{"compound": "AsI3", "space_group": "R-3", "system": "at 1.5 GPa", "method": "rev-vdW-DF2", "CBM effective mass [mₑ]": 0.37}
{"compound": "Cd3SiGe2N6", "space_group": "C2/m", "method": "revTPSS", "CBM effective mass [mₑ]": 0.13}
{"compound": "Mg2CdO3", "space_group": "C2/m", "system": "-1.5% biaxial strain in the (100) plane", "method": "DFT-LDA", "CBM effective mass [mₑ]": 0.28}
{"compound": "K2Sn2O3", "space_group": "I2_13", "system": "(111)-plane biaxial strain: -0.8%", "method": "DFT (PBEsol)", "remark": "doubtful", "CBM effective mass [mₑ]": 0.69}
{"compound": "InAlO3", "space_group": "P6_3/mmc", "method": "DFT (PBE)", "CBM effective mass [mₑ]": 0.26}
{"compound": "Al2SiO5", "space_group": "Pnnm", "system": "+4.5% uniaxial strain along [001], other dimensions held", "method": "DFT (PBEsol)", "CBM effective mass [mₑ]": 0.42}
{"compound": "Hf2ZrSiO8", "space_group": "I-4m2", "system": "(001)-plane biaxial strain: -1.5%", "method": "vdW-DF-cx", "CBM effective mass [mₑ]": 0.57}
{"compound": "ordered Cs0.5K0.5F", "space_group": "R-3m", "system": "with the lattice vectors of CsAgF2", "method": "mBJ", "CBM effective mass [mₑ]": 0.76}
{"compound": "Si3GeO8", "space_group": "C2", "system": "+3.38% shear strain between [010] and [001]", "method": "SCAN", "CBM effective mass [mₑ]": 0.58}
{"compound": "ordered Sn0.2Si0.8C", "space_group": "R3m", "system": "-0.8% uniaxial strain parallel to [0001]", "method": "GFN1-xTB (tight binding)", "CBM effective mass [mₑ]": 0.62}
{"compound": "AgAsF4", "space_group": "Cmmm", "method": "DFT (PBE)", "remark": "doubtful", "CBM effective mass [mₑ]": 1.33}
{"compound": "BiAlO3", "space_group": "R3m", "system": "at 2.5 GPa", "method": "GLLB-SC", "CBM effective mass [mₑ]": 0.34}
{"compound": "LiVO3", "space_group": "R-3", "method": "vdW-DF-cx", "remark": "doubtful", "CBM effective mass [mₑ]": 2.29}
{"compound": "In3AlP4", "space_group": "Pm", "system": "on the lattice of In3AlAs4", "method": "LAK", "CBM effective mass [mₑ]": 0.09}
{"compound": "Li3GaAs2Mo2O14", "space_group": "P-1", "method": "DFT (PBE)", "CBM effective mass [mₑ]": 2.51}
{"compound": "cubic perovskite CsCaF3", "system": "(001)-plane biaxial strain: +2%", "method": "DFT-LDA", "CBM effective mass [mₑ]": 0.45}
{"compound": "ordered Sn0.25Ge0.75Se", "space_group": "Pm", "system": "sheared by +1.12% between the [010] and [001] axes", "method": "LAK", "CBM effective mass [mₑ]": 0.24}
{"compound": "AlIn3N4", "space_group": "Cm", "method": "r2SCAN meta-GGA", "CBM effective mass [mₑ]": 0.10}
{"compound": "ZrSiC2", "space_group": "P63mc", "method": "DFT (PBEsol)", "CBM effective mass [mₑ]": 0.21}
{"compound": "cubic double perovskite ScPb2SbO6", "method": "DFT (PBE)", "CBM effective mass [mₑ]": 0.30}
{"compound": "ordered Cd0.5Zn0.5S0.5Se0.5", "space_group": "P3m1", "method": "LAK", "CBM effective mass [mₑ]": 0.18}
{"compound": "BaSrZrGeO6", "space_group": "F-43m", "method": "SCAN", "remark": "doubtful", "CBM effective mass [mₑ]": 0.43}
{"compound": "PbTiO3", "space_group": "P4mm", "method": "r2SCAN+SOC", "remark": "doubtful", "CBM effective mass [mₑ]": 0.95}
{"compound": "HgZn5S6", "space_group": "Pm", "system": "with the lattice vectors of HgZn5Se6", "method": "r2SCAN meta-GGA", "CBM effective mass [mₑ]": 0.15}
{"compound": "La2YAl3O9", "space_group": "Cmmm", "system": "(001)-plane biaxial strain: +2.4%", "method": "optB88-vdW", "CBM effective mass [mₑ]": 0.52}
{"compound": "ordered Ba0.5Ca0.5TiO3", "space_group": "P4mm", "method": "DFT (PBE)", "remark": "doubtful", "CBM effective mass [mₑ]": 0.71}
{"compound": "TiO2", "space_group": "P4_2/nmc", "method": "WC", "CBM effective mass [mₑ]": 0.72, "experiment": "TiO2 (anatase, I41/amd): electron mass = 1 m_e (single crystal)"}
{"compound": "CsAuC2N2", "space_group": "R-3", "method": "LAK", "CBM effective mass [mₑ]": 0.72}
{"compound": "ordered W0.5Mo0.5SSe", "space_group": "P-6m2", "method": "r2SCAN+rVV10", "CBM effective mass [mₑ]": 0.59}
{"compound": "KYTi2O6", "space_group": "P4/mmm", "method": "WC", "remark": "doubtful", "CBM effective mass [mₑ]": 0.55}
{"compound": "Be3ZnS2Se2", "space_group": "P3m1", "method": "DFT (PBEsol)", "CBM effective mass [mₑ]": 0.49}
{"compound": "antifluorite K2PtBr6", "system": "at 2 GPa", "method": "GLLB-SC", "CBM effective mass [mₑ]": 0.40}